Simulation summary

r2SCAN + T-matrix and Boltzmann transport gives As on C's site in 3C-SiC (F-43m) (charge +1, no free-carrier scattering) (remark: this method missed its lab check on dopants that give free carriers; the defect's scattering is probably a little low; may not be converged in the phonon mesh) a defect density required to reduce the lattice thermal conductivity by 10% at 300 K of 2.9e+18 per cm³ and a defect density required to reduce the lattice thermal conductivity by 50% at 300 K of 7e+19 per cm³.